Computed values

A Zn atom (with a share of the trapped electrons; neighbours O at 2.08 and 2.21 Å; H at 1.69 Å; nearest metal Ga at 2.52 Å; 1.36 Å from the defect) at an O vacancy holding one H (charge -1; as H on metal; the missing O was bonded to 1 Ga and 2 Zn; nearest metals Zn at 1.4 Å, Ga at 1.6 Å, Zn at 2.3 Å, Zn at 3.2 Å and Zn at 3.3 Å) in amorphous Ga-Zn oxide (Ga:Zn = 1:2) was studied in DFT (r2SCAN) (remark: a learned potential made the glass; metals trap two of the electrons, and in HSE06 such forms are almost never as stable as charge +1), where its gain ΔNs in sphere-integrated s-state occupation, referenced to the same atom in the defect-free system equals 0.10.
Within DFT (r2SCAN), a Zn atom (with a share of the trapped electrons; neighbours O at 1.91, 1.93 and 2.45 Å; nearest metal Ga at 2.39 Å; 2.9 Å from the defect) at interstitial H (charge -1; as a hydroxyl; nearest metals Ga at 2.5 Å, Zn at 2.6 Å, Ga at 2.7 Å, Zn at 2.7 Å and Zn at 2.9 Å) in a-Ga-Zn-O (cation ratio Ga:Zn = 2:1) (remark: a learned potential made the glass; metals trap two of the electrons; includes a lasting rearrangement of the glass) is found to have a gain ΔNs in sphere-integrated s-state occupation, referenced to the same atom in the defect-free system of 0.05.
Within DFT (r2SCAN), a Ga atom (with a share of the trapped electrons; neighbours O at 1.89, 2.02, 2.10 and 2.10 Å; nearest metal Ga at 2.54 Å; 1.51 Å from the defect) at an O vacancy holding one H (charge -1; as H on metal; the missing O was bonded to 3 Ga; nearest metals Ga at 1.4 Å, Ga at 1.5 Å, Ga at 2.6 Å, Ga at 2.8 Å and Ga at 3.4 Å) in amorphous Ga2O3 (a-Ga2O3) (remark: a learned potential made the glass; the structure isn't a minimum in HSE06; metals trap two of the electrons) is found to have a gain ΔNs in sphere-integrated s-state occupation, referenced to the same atom in the defect-free system of 0.09.
A Zn atom (with a share of the trapped electrons; neighbours O at 1.85 and 2.33 Å; nearest metal Ga at 2.40 Å; 2.17 Å from the defect) at an O vacancy holding one H (charge -1; as H on metal; the missing O was bonded to 2 Ga and 1 Zn; nearest metals Ga at 1.7 Å, Ga at 2.0 Å, Zn at 2.2 Å, Ga at 3.6 Å and Ga at 3.6 Å) in amorphous Ga-Zn oxide (Ga:Zn = 1:1) was studied in DFT (r2SCAN) (remark: a learned potential made the glass; metals trap two of the electrons), where its gain ΔNs in sphere-integrated s-state occupation, referenced to the same atom in the defect-free system equals 0.20.
Within DFT (r2SCAN), a Zn atom (with a share of the trapped electrons; neighbours O at 2.06 and 2.06 Å; nearest metal Ga at 2.95 Å; 4.62 Å from the defect) at an O vacancy holding one H (charge -1; as H on metal; the missing O was bonded to 2 In, 1 Ga and 1 Zn; nearest metals Zn at 1.9 Å, In at 2.3 Å, In at 2.3 Å, Ga at 2.5 Å and In at 3.4 Å) in amorphous In-Ga-Zn oxide (In:Ga:Zn = 1:2:1) (remark: a learned potential made the glass; it may ionize in a larger cell; metals trap two of the electrons, and in HSE06 such forms are almost never as stable as charge +1) is found to have a gain ΔNs in sphere-integrated s-state occupation, referenced to the same atom in the defect-free system of 0.12.
Within DFT (r2SCAN), an In atom (with a share of the trapped electrons; neighbours O at 2.16, 2.26, 2.27, 2.29 and 2.29 Å; nearest metal Zn at 3.13 Å; 1.96 Å from the defect) at an O vacancy (charge 0; the missing O was bonded to 3 In; nearest metals In at 2.0 Å, In at 2.3 Å, In at 2.6 Å, Zn at 3.2 Å and Zn at 3.3 Å) in a-In-Zn-O (cation ratio In:Zn = 1:1) (remark: a learned potential made the glass; it may ionize in a larger cell) is found to have a gain ΔNs in sphere-integrated s-state occupation, referenced to the same atom in the defect-free system of 0.09.
A Ga atom (with a share of the trapped electrons; neighbours O at 1.85, 1.87 and 1.96 Å; nearest metal Ga at 2.42 Å; 1.59 Å from the defect) at an O vacancy holding one H (charge -1; as H on metal; the missing O was bonded to 3 Ga; nearest metals Ga at 1.6 Å, Ga at 1.7 Å, Ga at 2.1 Å, Ga at 3.4 Å and Ga at 3.5 Å) in amorphous In-Ga-Zn oxide (In:Ga:Zn = 1:4:1) was studied in DFT (r2SCAN) (remark: a learned potential made the glass; metals trap two of the electrons, and in HSE06 such forms are almost never as stable as charge +1), where its gain ΔNs in sphere-integrated s-state occupation, referenced to the same atom in the defect-free system equals 0.09.
Within DFT (r2SCAN), an In atom (with a share of the trapped electrons; neighbours O at 2.16, 2.21 and 2.48 Å; nearest metal In at 2.97 Å; 3.63 Å from the defect) at an O vacancy holding one H (charge -1; as H on metal; the missing O was bonded to 1 In, 2 Ga and 1 Zn; nearest metals Ga at 1.8 Å, Ga at 2.2 Å, In at 2.5 Å, Ga at 3.0 Å and Zn at 3.2 Å) in amorphous oxide with a metal composition of In:Ga:Zn = 3:2:1 (remark: a learned potential made the glass; it may ionize in a larger cell; metals trap two of the electrons, and in HSE06 such forms are almost never as stable as charge +1; includes a lasting rearrangement of the glass) is found to have a gain ΔNs in sphere-integrated s-state occupation, referenced to the same atom in the defect-free system of 0.26.
A Ga atom (with a share of the trapped electrons; neighbours O at 1.89, 1.90 and 2.00 Å; nearest metal Ga at 2.65 Å; 1.51 Å from the defect) at an O vacancy (charge 0; the missing O was bonded to 2 Ga and 2 Zn; nearest metals Ga at 1.5 Å, Ga at 1.6 Å, Zn at 2.5 Å, Zn at 2.8 Å and Zn at 3.3 Å) in amorphous oxide with a metal composition of In:Ga:Zn = 1:1:4 was studied in DFT (r2SCAN) (remark: a learned potential made the glass; includes a lasting rearrangement of the glass), where its gain ΔNs in sphere-integrated s-state occupation, referenced to the same atom in the defect-free system equals 0.11.
An In atom (with a share of the trapped electrons; neighbours O at 2.07, 2.27, 2.30 and 2.46 Å; nearest metal Zn at 2.55 Å; 1.92 Å from the defect) at an O vacancy holding one H (charge -1; as H on metal; the missing O was bonded to 2 In and 2 Zn; nearest metals Zn at 1.7 Å, In at 1.9 Å, Zn at 2.2 Å, In at 2.4 Å and Zn at 3.3 Å) in amorphous oxide with a metal composition of In:Ga:Zn = 3:1:1 was studied in DFT (r2SCAN) (remark: a learned potential made the glass; it may ionize in a larger cell; metals trap two of the electrons, and in HSE06 such forms are almost never as stable as charge +1), where its gain ΔNs in sphere-integrated s-state occupation, referenced to the same atom in the defect-free system equals 0.20.
A Zn atom (with a share of the trapped electrons; neighbours O at 1.92, 1.93 and 1.98 Å; nearest metal Ga at 2.32 Å; 4.32 Å from the defect) at interstitial H (charge -1; as a hydroxyl; nearest metals In at 2.6 Å, Ga at 2.8 Å, In at 2.9 Å, Ga at 3.0 Å and In at 3.1 Å) in amorphous oxide with a metal composition of In:Ga:Zn = 2:3:1 was studied in DFT (r2SCAN) (remark: a learned potential made the glass; metals trap two of the electrons, and in HSE06 such forms are almost never as stable as charge +1; includes a lasting rearrangement of the glass), where its gain ΔNs in sphere-integrated s-state occupation, referenced to the same atom in the defect-free system equals 0.10.
Within DFT (r2SCAN), a Ga atom (with a share of the trapped electrons; neighbours O at 1.86, 1.97 and 1.98 Å; nearest metal Ga at 2.51 Å; 1.26 Å from the defect) at an O vacancy (charge 0; the missing O was bonded to 3 Ga; nearest metals Ga at 1.3 Å, Ga at 1.4 Å, Ga at 3.0 Å, Ga at 3.2 Å and Ga at 3.5 Å) in a-Ga-Zn-O (cation ratio Ga:Zn = 5:1) (remark: a learned potential made the glass; includes a lasting rearrangement of the glass) is found to have a gain ΔNs in sphere-integrated s-state occupation, referenced to the same atom in the defect-free system of 0.10.
Within DFT (r2SCAN), an In atom (with a share of the trapped electrons; neighbours O at 2.09, 2.18, 2.38 and 2.40 Å; nearest metal Zn at 2.88 Å; 1.54 Å from the defect) at an O vacancy (charge 0; the missing O was bonded to 1 In, 1 Ga and 2 Zn; nearest metals In at 1.5 Å, Zn at 1.8 Å, Ga at 2.0 Å, Zn at 2.5 Å and Ga at 3.6 Å) in amorphous oxide with a metal composition of In:Ga:Zn = 1:3:2 (remark: a learned potential made the glass) is found to have a gain ΔNs in sphere-integrated s-state occupation, referenced to the same atom in the defect-free system of 0.16.
A Zn atom (with a share of the trapped electrons; neighbours O at 1.95, 1.95 and 2.25 Å; nearest metal Zn at 2.35 Å; 2.14 Å from the defect) at an O vacancy holding one H (charge -1; as H on metal; the missing O was bonded to 1 In and 3 Zn; nearest metals Zn at 1.9 Å, Zn at 2.0 Å, Zn at 2.1 Å, In at 2.6 Å and Zn at 3.1 Å) in a-In-Zn-O (cation ratio In:Zn = 1:5) was studied in DFT (r2SCAN) (remark: a learned potential made the glass; metals trap two of the electrons, and in HSE06 such forms are almost never as stable as charge +1), where its gain ΔNs in sphere-integrated s-state occupation, referenced to the same atom in the defect-free system equals 0.11.
A Ga atom (with a share of the trapped electrons; neighbours O at 1.91, 1.94 and 1.94 Å; nearest metal Ga at 2.44 Å; 1.54 Å from the defect) at an O vacancy holding one H (charge -1; as H on metal; the missing O was bonded to 2 Ga and 1 Zn; nearest metals Ga at 1.5 Å, Ga at 1.7 Å, Zn at 2.1 Å, Zn at 3.2 Å and Zn at 3.4 Å) in amorphous In-Ga-Zn oxide (In:Ga:Zn = 1:1:2) was studied in DFT (r2SCAN) (remark: a learned potential made the glass; metals trap two of the electrons, and in HSE06 such forms are almost never as stable as charge +1), where its gain ΔNs in sphere-integrated s-state occupation, referenced to the same atom in the defect-free system equals 0.12.
Within DFT (r2SCAN), an In atom (with a share of the trapped electrons; neighbours O at 2.16, 2.16, 2.19 and 2.33 Å; nearest metal In at 2.93 Å; 1.87 Å from the defect) at an O vacancy (charge 0; the missing O was bonded to 3 In; nearest metals In at 1.5 Å, In at 1.9 Å, In at 2.7 Å, In at 2.8 Å and Zn at 2.9 Å) in a-In-Zn-O (cation ratio In:Zn = 5:1) (remark: a learned potential made the glass) is found to have a gain ΔNs in sphere-integrated s-state occupation, referenced to the same atom in the defect-free system of 0.09.